rev-vdW-DF2 gives MoO2(NH2)Cl2 adsorbed on the Mo/N-terminated (001) surface of β-Mo2N a r(N–H) within the adsorbate of 1.02 angstrom and a longest intra-adsorbate Mo-O bond length of 1.92 angstrom.